DFT results

cinnabar (HgS) in P3₂21, trigonal, Cd replacing Hg (Cd(Hg)), x_Cd = 16.7%
functional: HSE06+D3
lattice constant a: 4.174 Å
lattice constant c: 9.638 Å
mean distance from the doped site to its 2 nearest neighbours: 2.553 Å
change in volume per atom: -2.335 %

Co₃Ni₃Cu₄ in P3m1, trigonal
functional: MACE-MPA-0 (machine-learned potential)
shear modulus (Hill average): 70.35 GPa
Young's modulus (Hill average): 185.1 GPa
elastic constant C11: 282.7 GPa
elastic constant C12: 139.4 GPa
elastic constant C13: 88.22 GPa
elastic constant C33: 307.1 GPa

Mg₂HfO₄(100) surface in C2/m, monoclinic, t_film = 10.6 Å
functional: r²SCAN
electron affinity: 1.96 eV

Hf₃Ge₂ in P4/mbm, tetragonal, W replacing Ge (W(Ge)), 1-in-12 replacement
functional: PBEsol
substitution energy: 3.28 eV